| crystal | symmetry | system | functional | remark | result |
|---|---|---|---|---|---|
| monoclinic ZrO2 | P21/c | F on O's site next to interstitial H, charge 0, on the O site with 3 Zr at 2.05 to 2.16 Å | DFT-r2SCAN | such values missed their lab check | ΔEB(O 1s) w.r.t. perfect bulk (initial-state approx., 1 atom, 2.4 Å from defect center) 0.20 eV; ΔEB(O 1s) w.r.t. perfect bulk (initial-state approx., 1 atom, 2.5 Å from defect center) 0.09 eV; ΔEB(O 1s) w.r.t. perfect bulk (initial-state approx., 1 atom, 2.7 Å from defect center) 0.11 eV; ΔEB(O 1s) w.r.t. perfect bulk (initial-state approx., 1 atom, 2.8 Å from defect center) 0.02 eV; O 1s binding energy shift from the defect-free crystal in the initial-state approximation, for one atom 2.9 Å from the defect centre (lower value of 2 site types at this distance) -0.21 eV; initial-state chemical shift of the oxygen 1s binding energy, referenced to the perfect lattice, for the atom with the higher value of 2 distinct kinds lying 2.9 Å from the centre of the defect -0.05 eV |
| InGaZnO4 | P2/m, No. 10 | F-for-O substitution paired with F in an interstitial position (F_{O}–F_{i}), defect of net charge 0 at the O position 1.89–1.90 Å from 2 Ga atoms and 1.99–2.34 Å from 2 Zn atoms, row-wise Ga/Zn order | DFT-r2SCAN | such values missed their lab check | ΔEB(O 1s) w.r.t. perfect bulk (initial-state approx., 1 atom, 2.4 Å from defect center) 0.07 eV; ΔEB(O 1s) w.r.t. perfect bulk (initial-state approx., 1 atom, 2.5 Å from defect center) 0.03 eV; O 1s binding energy shift from the defect-free crystal in the initial-state approximation, for one atom 2.9 Å from the defect centre (lower value of 2 site types at this distance) -0.47 eV; initial-state chemical shift of the oxygen 1s binding energy, referenced to the perfect lattice, for the atom with the higher value of 2 distinct kinds lying 2.9 Å from the centre of the defect 0.14 eV; ΔEB(O 1s) w.r.t. perfect bulk (initial-state approx., 1 atom, 3.1 Å from defect center) -0.06 eV; ΔEB(O 1s) w.r.t. perfect bulk (initial-state approx., 1 atom, 3.2 Å from defect center) 0.19 eV |
| monoclinic HfO2 | P21/c, No. 14 | In-for-Hf substitution paired with H in an interstitial position (In_{Hf}–H_{i}), in the q = 0 charge state | DFT-r2SCAN | such values missed their lab check | ΔEB(O 1s) w.r.t. perfect bulk (initial-state approx., 1 atom, 3.3 Å from defect center) 0.14 eV; ΔEB(O 1s) w.r.t. perfect bulk (initial-state approx., 1 atom, 3.4 Å from defect center) -0.07 eV; ΔEB(O 1s) w.r.t. perfect bulk (initial-state approx., 1 atom, 3.6 Å from defect center) 0.00 eV; ΔEB(O 1s) w.r.t. perfect bulk (initial-state approx., 1 atom, 4.7 Å from defect center) 0.16 eV; ΔEB(O 1s) w.r.t. perfect bulk (initial-state approx., 1 atom, 4.8 Å from defect center) 0.14 eV; ΔEB(O 1s) w.r.t. perfect bulk (initial-state approx., 1 atom, 5.1 Å from defect center) 0.19 eV |
| α-quartz SiO2 | - | C-for-Si substitution (C_{Si}), in the q = 0 charge state | DFT-r2SCAN | such values missed their lab check | initial-state chemical shift of the O 1s binding energy with respect to the defect-free host, averaged over 4 atoms located 1.4 Å from the center of the defect 0.52 eV; initial-state ΔEB(O 1s) w.r.t. perfect crystal (avg. of 2 atoms at r = 3.4 Å from defect center, lower-valued of 2 site types at this r) 0.07 eV; initial-state chemical shift of the oxygen 1s binding energy, referenced to the perfect lattice, for the atom with the higher value of 2 distinct kinds lying 3.4 Å from the centre of the defect 0.10 eV; ΔEB(O 1s) w.r.t. perfect bulk (initial-state approx., 1 atom, 3.5 Å from defect center) 0.01 eV; initial-state ΔEB(O 1s) w.r.t. perfect crystal (avg. of 2 atoms at r = 3.7 Å from defect center, lower-valued of 2 site types at this r) -0.10 eV; initial-state chemical shift of the oxygen 1s binding energy, referenced to the perfect lattice, for the atom with the higher value of 2 distinct kinds lying 3.7 Å from the centre of the defect 0.02 eV |
| alpha-Al2O3 | - | Sn-for-Al substitution (Sn_{Al}), in the q = +1 charge state | DFT-r2SCAN | such values missed their lab check | initial-state chemical shift of the O 1s binding energy with respect to the defect-free host, averaged over 3 atoms located 2.0 Å from the center of the defect 1.14 eV; initial-state chemical shift of the O 1s binding energy with respect to the defect-free host, averaged over 3 atoms located 2.1 Å from the center of the defect 0.91 eV; initial-state chemical shift of the O 1s binding energy with respect to the defect-free host, averaged over 3 atoms located 3.2 Å from the center of the defect 0.45 eV |
| ordered Hf0.5Zr0.5O2 | Pc, No. 7 | N-for-O substitution paired with an O vacancy defect (N_{O}–Vac_{O}), polar orthorhombic polymorph, Hf/Zr ordered in alternate (001) layers, net charge +3, O sites with coordination shells [2 × Hf at 2.04–2.14 Å + 1 × Zr at 2.17 Å] and [2 × Zr at 2.03–2.16 Å + 1 × Hf at 2.13 Å] | DFT-r2SCAN | such values missed their lab check | initial-state chemical shift of the oxygen 1s binding energy, referenced to the perfect lattice, for the atom with the higher value of 2 distinct kinds lying 3.3 Å from the centre of the defect 0.69 eV; ΔEB(O 1s) w.r.t. perfect bulk (initial-state approx., 1 atom, 3.6 Å from defect center) 0.48 eV; ΔEB(O 1s) w.r.t. perfect bulk (initial-state approx., 1 atom, 4.1 Å from defect center) 0.64 eV; ΔEB(O 1s) w.r.t. perfect bulk (initial-state approx., 1 atom, 4.2 Å from defect center) 0.39 eV; ΔEB(O 1s) w.r.t. perfect bulk (initial-state approx., 1 atom, 4.3 Å from defect center) 0.60 eV; ΔEB(O 1s) w.r.t. perfect bulk (initial-state approx., 1 atom, 5.8 Å from defect center) 0.66 eV |
| cubic In2O3 | - | Sn-for-In substitution paired with the O self-interstitial (Sn_{In}–O_{i}), net charge +1, at the In lattice position having 6 O atoms 2.13 to 2.23 Å away | DFT-r2SCAN | such values missed their lab check | ΔEB(O 1s) w.r.t. perfect bulk (initial-state approx., 1 atom, 1.0 Å from defect center) 1.98 eV; ΔEB(O 1s) w.r.t. perfect bulk (initial-state approx., 1 atom, 2.1 Å from defect center) 2.32 eV; initial-state O 1s core-level binding energy shift relative to pristine bulk for an atom 2.2 Å from the defect center (3rd highest value among 3 inequivalent site types at that distance) 0.60 eV; O 1s BE shift vs. defect-free bulk in the initial-state approximation (single atom 2.2 Å from the defect centre, 2nd highest in value of 3 environments at this distance) 0.66 eV; initial-state O 1s ΔBE referenced to the defect-free host (1 atom, distance to defect center 2.2 Å, algebraic maximum over 3 nonequivalent sites at that distance) 0.76 eV; ΔEB(O 1s) w.r.t. perfect bulk (initial-state approx., 1 atom, 2.4 Å from defect center) 0.92 eV |
| cubic Y2O3 | Ia-3, No. 206 | Al-for-Y substitution (Al_{Y}), net charge 0, at the Y lattice position having 6 O atoms 2.25 to 2.33 Å away | DFT-r2SCAN | such values missed their lab check | initial-state chemical shift of the O 1s binding energy with respect to the defect-free host, averaged over 2 atoms located 1.8 Å from the center of the defect 0.15 eV; initial-state chemical shift of the O 1s binding energy with respect to the defect-free host, averaged over 2 atoms located 1.9 Å from the center of the defect 0.11 eV; initial-state chemical shift of the O 1s binding energy with respect to the defect-free host, averaged over 2 atoms located 2.8 Å from the center of the defect -0.48 eV |